First-principles data

Task: estimate the r²SCAN result for Sc5SbTe5 in C2/m, No. 12.
Answer: mean atomic volume 27.4 Å3/atom

Q: What does HSEsol give for Na2GeTe4 in P2_1/c, No. 14?
A: The calculated band gap E_g is 1.20 eV.

Task: estimate the r2SCAN+rVV10 result for CaMgS2 in R-3m, No. 166.
Answer: enthalpy of formation -2.06 eV atom⁻¹

Task: estimate the r²SCAN result for the (10-12) surface of Ir3Si2 in P-3m1, No. 164.
Answer: E_vac − E_F 5.16 eV

Q: What does r2SCAN+rVV10 give for BaPd2Sn in P63/mmc?
A: The enthalpy of formation is -0.72 eV atom⁻¹.

Task: estimate the r2SCAN+rVV10 result for Ga2SiS in P-3m1, No. 164.
Answer: magnetization M 0.00 μB per atom

Q: What does HSE06 fit to orders give for delafossite CuFeO2 in R-3m, No. 166 (transition: Néel)?
A: The Curie–Weiss temperature Θ_CW from a spin-model fit to HSE06 energies of magnetic orders is 32 K.

Q: What does r2SCAN+rVV10 give for the (110) surface of Al2SiTe in I-42d?
A: The E_vac − E_VBM is 5.15 eV.

Task: estimate the r²SCAN result for Au2Bi3 in P6_3/mmc, No. 194.
Answer: calculated band gap E_g 0.00 eV

Q: What does HSE06 give for MgCd3S4 in P-43m?
A: The calculated minimum direct band gap is 2.70 eV.

Q: What does r²SCAN give for B20-type MnGe?
A: The mean atomic volume is 14.3 Å3/atom.

Task: estimate the r2SCAN+U result for KCuPO4·H2O in P2_1/c, No. 14.
Answer: B_0 33 GPa

Task: estimate the r²SCAN result for TbCr4Al8 in I4/mmm, No. 139.
Answer: B_0 98 GPa

Q: What does the RPA on the volume (on r2SCAN's orbitals) give for argyrodite Li6O(PO4)Cl?
A: The V_RPA is 10.57 Å3/atom.

Task: estimate the HSE06 result for Mg5VO6 in C2/m, No. 12.
Answer: enthalpy of formation -2.74 eV atom⁻¹

Task: estimate the r2SCAN+U result for CoO2 in C2/m, No. 12.
Answer: shear modulus μ 50 GPa and elastic modulus (E) 133 GPa